{"formula": "MnP-type ZrTe", "sg": "Pnma", "case": "(010) surface, 9.3 Å film", "xc": "GGA-PBEsol", "surface energy [J/m²]": 1.14}
{"formula": "CrB-type YGe (110)", "sg": "Cmcm, No. 63", "case": "12.0 Å film", "xc": "GGA-PBEsol", "remark": "doubtful: it includes the strain energy of another functional's geometry", "surface energy [J/m²]": 1.66}
{"formula": "Mg5ZnO6", "sg": "Cmmm", "case": "(010) surface, 12.7 Å film", "xc": "r2SCAN meta-GGA", "surface energy [J/m²]": 1.08}
{"formula": "YCo2B2 (101)", "sg": "I4/mmm, No. 139", "case": "10.0 Å film", "xc": "GGA-PBE", "surface energy [J/m²]": 2.47}
{"formula": "ordered Ga0.2Al0.8Sb (100)", "sg": "Imm2, No. 44", "case": "6.5 Å film", "xc": "MACE-MPA-0 (machine-learned potential)", "surface energy [J/m²]": 0.48}
{"formula": "GaAl2P2As", "sg": "P3m1", "case": "(11-20) surface, 5.9 Å film", "xc": "GGA-PBEsol", "surface energy [J/m²]": 0.93}
{"formula": "ilmenite-type LiNbO3", "sg": "R-3", "case": "(10-11) surface, 17.3 Å film", "xc": "SevenNet-0+D3(BJ) (machine-learned potential)", "surface energy [J/m²]": 0.97}
{"formula": "zircon-type hafnium(IV) silicate (110)", "case": "9.4 Å film", "xc": "SevenNet-0 (machine-learned potential)", "surface energy [J/m²]": 1.22}
{"formula": "iron palladium (11-20)", "sg": "R-3m, No. 166", "case": "4.0 Å film", "xc": "PET-OMat-S (machine-learned potential)", "surface energy [J/m²]": 1.73}
{"formula": "zinc-blende CuCl", "sg": "F-43m", "case": "(110) surface, 11.2 Å film", "xc": "r²SCAN+D3(BJ)", "remark": "doubtful: it includes the strain energy of another functional's geometry", "surface energy [J/m²]": 0.08}
{"formula": "TiGeSi", "sg": "C2/c", "case": "(001) surface, 6.5 Å film", "xc": "GGA-PBEsol", "remark": "doubtful: it includes the strain energy of another functional's geometry", "surface energy [J/m²]": 1.97}
{"formula": "HfPtSi2", "sg": "Pmn21", "case": "(100) surface, 4.1 Å film", "xc": "GGA-PBE", "surface energy [J/m²]": 1.17}